Calculated properties

orthorhombic TiCo2Al (Imm2, #44)
functional: PET-OMat-S (machine-learned potential)
shear modulus (Hill average): 39.19 GPa
Young's modulus (Hill average): 108.9 GPa
Poisson's ratio (Hill average): 0.389
longitudinal speed of sound in a polycrystal: 5.815 km/s
transverse speed of sound in a polycrystal: 2.478 km/s
elastic Debye temperature: 358.9 K